Simulation summary

* 4H-silicon carbide (space group P63mc, hexagonal), point defect F_i, with the pure elements as reservoirs: hybrid DFT (HSE06) (remark: a lower state may be missing; not checked against measurements) formation energy with the Fermi level at midgap 1.14 eV, preferred defect charge q with the electron chemical potential at mid-gap -1 e, energy of formation for net charge +1 with the electron chemical potential at the VBM 0.80 eV, energy of formation for net charge -1 with the electron chemical potential at the VBM 2.70 eV
* alpha-Si3N4 (space group P31c), Zr on Si's site, on the 6c site with 4 N neighbours at a mean 1.74 Å, with the pure elements as reservoirs: hybrid DFT (HSE06) (remark: a hybrid suits this metal reservoir poorly; not checked against measurements) formation energy with the Fermi level at midgap 0.59 eV, preferred defect charge q with the electron chemical potential at mid-gap 0.00 e, energy of formation for net charge 0 with the electron chemical potential at the VBM 0.59 eV, energy of formation for net charge -1 with the electron chemical potential at the VBM 5.52 eV, energy of formation for net charge -3 with the electron chemical potential at the VBM 16.60 eV, energy of formation for net charge -4 with the electron chemical potential at the VBM 22.28 eV
* cubic boron nitride, point defect Hf_B, with the pure elements as reservoirs: rev-vdW-DF2 with HSE06 band edges (remark: not converged with the cell's size; not checked against measurements) formation energy with the Fermi level at midgap 8.45 eV, preferred defect charge q with the electron chemical potential at mid-gap 1 e
* alpha-germanium selenide (space group Pnma, orthorhombic), point defect Zn_Ge, with the pure elements as reservoirs: r2SCAN+rVV10 with HSE06 band edges (remark: not checked against measurements) formation energy with the Fermi level at midgap -0.41 eV, preferred defect charge q with the electron chemical potential at mid-gap 0.00 e
* cubic strontium titanate, point defect Mg_i, with the pure elements as reservoirs: r2SCAN with HSE06 band edges (remark: a lower state may be missing; not checked against measurements) formation energy with the Fermi level at midgap -0.19 eV, preferred defect charge q with the electron chemical potential at mid-gap 2 e
* Ge1 Si3 (space group P-4m2, tetragonal), point defect Sb_Si, an ordered alloy, on the 2g site with 2 Si + 2 Ge neighbours at a mean 2.38 Å, with the pure elements as reservoirs: r2SCAN with HSE06 band edges (remark: not checked against measurements) formation energy with the Fermi level at midgap 0.61 eV, preferred defect charge q with the electron chemical potential at mid-gap 1 e
* tetragonal lead titanate, point defect Ta_Ti, with the pure elements as reservoirs: r2SCAN with HSE06 band edges (remark: not checked against measurements) formation energy with the Fermi level at midgap 0.07 eV, preferred defect charge q with the electron chemical potential at mid-gap 1 e
* diamond (carbon), point defect Al_i, with the pure elements as reservoirs: hybrid DFT (HSE06) (remark: a lower state may be missing; not converged with the cell's size; not checked against measurements) formation energy with the Fermi level at midgap 17.45 eV, preferred defect charge q with the electron chemical potential at mid-gap -1 e, energy of formation for net charge -1 with the electron chemical potential at the VBM 20.10 eV, energy of formation for net charge -2 with the electron chemical potential at the VBM 24.64 eV
* zinc-blende indium phosphide (space group F-43m, cubic), point defect B_P, with the pure elements as reservoirs: hybrid DFT (HSE06) (remark: not checked against measurements) formation energy with the Fermi level at midgap 3.54 eV, preferred defect charge q with the electron chemical potential at mid-gap -2 e, energy of formation for net charge 0 with the electron chemical potential at the VBM 4.06 eV, energy of formation for net charge -1 with the electron chemical potential at the VBM 4.37 eV, energy of formation for net charge -2 with the electron chemical potential at the VBM 4.95 eV
* zinc-blende ZnSe, point defect Sn_Se, with the pure elements as reservoirs: r2SCAN with HSE06 band edges (remark: not checked against measurements) formation energy with the Fermi level at midgap 4.12 eV, preferred defect charge q with the electron chemical potential at mid-gap 0.00 e
* monoclinic hafnium oxide (space group P21/c, monoclinic), point defect Li_i, with the pure elements as reservoirs: rev-vdW-DF2 with HSE06 band edges (remark: a lower state may be missing; not checked against measurements) formation energy with the Fermi level at midgap -0.91 eV, preferred defect charge q with the electron chemical potential at mid-gap 1 e
* cubic boron arsenide, point defect Co_B, with the pure elements as reservoirs: rev-vdW-DF2 with HSE06 band edges (remark: not checked against measurements) formation energy with the Fermi level at midgap 2.11 eV, preferred defect charge q with the electron chemical potential at mid-gap 0.00 e
* monoclinic ZrO2 (space group P21/c), interstitial Mg, with the pure elements as reservoirs: r2SCAN with HSE06 band edges (remark: a lower state may be missing; not checked against measurements) formation energy with the Fermi level at midgap -0.94 eV, preferred defect charge q with the electron chemical potential at mid-gap 2 e
* Al7 N8 Sc1 (space group Cm, monoclinic), point defect S_N, an ordered alloy, on the 2a site with 4 Al neighbours at a mean 1.94 Å, with the pure elements as reservoirs: hybrid DFT (HSE06) (remark: a lower state may be missing; not checked against measurements) formation energy with the Fermi level at midgap 0.89 eV, preferred defect charge q with the electron chemical potential at mid-gap 1 e, energy of formation for net charge +1 with the electron chemical potential at the VBM -1.80 eV
* Al3 N4 Y1 (space group Cm, monoclinic), point defect Ge_Y, an ordered alloy, with the pure elements as reservoirs: rev-vdW-DF2 with HSE06 band edges (remark: not checked against measurements) formation energy with the Fermi level at midgap 0.86 eV, preferred defect charge q with the electron chemical potential at mid-gap 1 e
* magnesium aluminate spinel (space group Fd-3m, cubic), point defect Cr_Al, with the pure elements as reservoirs: r2SCAN with HSE06 band edges (remark: not checked against measurements) formation energy with the Fermi level at midgap 2.16 eV, preferred defect charge q with the electron chemical potential at mid-gap 0.00 e
* HfZrO4 (HZO) (space group P21, monoclinic), point defect Cu_Zr, an ordered alloy, with the pure elements as reservoirs: r2SCAN with HSE06 band edges (remark: not checked against measurements) formation energy with the Fermi level at midgap 9.25 eV, preferred defect charge q with the electron chemical potential at mid-gap -2 e
* Al1 As4 In3 (space group P-43m, cubic), point defect Cr_Al, an ordered alloy, with the pure elements as reservoirs: rev-vdW-DF2 with HSE06 band edges (remark: not checked against measurements) formation energy with the Fermi level at midgap 1.90 eV, preferred defect charge q with the electron chemical potential at mid-gap 1 e
* alpha-germanium telluride, point defect Bi_Ge, with the pure elements as reservoirs: r2SCAN+rVV10 with HSE06 band edges (remark: not checked against measurements) formation energy with the Fermi level at midgap 0.17 eV, preferred defect charge q with the electron chemical potential at mid-gap 1 e
* cubic boron phosphide, point defect Cr_B, with the pure elements as reservoirs: rev-vdW-DF2 with HSE06 band edges (remark: not checked against measurements) formation energy with the Fermi level at midgap 3.90 eV, preferred defect charge q with the electron chemical potential at mid-gap 1 e
* corundum-type gallium oxide, point defect Co_i, with the pure elements as reservoirs: rev-vdW-DF2 with HSE06 band edges (remark: a lower state may be missing; an unsure finite-size correction; not checked against measurements) formation energy with the Fermi level at midgap 1.12 eV, preferred defect charge q with the electron chemical potential at mid-gap 3 e
* zinc-blende InAs (space group F-43m), Ag on In's site, with the pure elements as reservoirs: r2SCAN+rVV10 with HSE06 band edges (remark: not checked against measurements) formation energy with the Fermi level at midgap 2.61 eV, preferred defect charge q with the electron chemical potential at mid-gap -1 e
* ZB gallium arsenide, point defect F_As, with the pure elements as reservoirs: hybrid DFT (HSE06) (remark: not checked against measurements) formation energy with the Fermi level at midgap -0.54 eV, preferred defect charge q with the electron chemical potential at mid-gap 0.00 e, energy of formation for net charge +2 with the electron chemical potential at the VBM -1.63 eV, energy of formation for net charge 0 with the electron chemical potential at the VBM -0.54 eV
* Al7 In1 N8 (space group Cm, monoclinic), point defect Mo_Al, an ordered alloy, on the 4b site with 4 N neighbours at a mean 1.90 Å, with the pure elements as reservoirs: r2SCAN with HSE06 band edges (remark: not checked against measurements) formation energy with the Fermi level at midgap 4.00 eV, preferred defect charge q with the electron chemical potential at mid-gap 1 e